Simulation summary

We ran hybrid DFT (HSE06) on an Al-for-Hf substitution neighboring a W-for-Hf substitution in m-hafnium dioxide (charge -2, spin 3/2, about C1 symmetry, nucleus: O with 3 Hf at 2.07 to 2.12 Å, 2.8 Å from the atom with the most spin) and found that its smallest-magnitude principal value of the ¹⁷O hyperfine tensor is -9.73 MHz, its ¹⁷O A-tensor eigenvalue of intermediate magnitude is -9.94 MHz, its principal component of A(¹⁷O) with the largest absolute value is -14.7 MHz and its core-polarization contribution to the ¹⁷O isotropic hyperfine coupling constant is 1.07 MHz.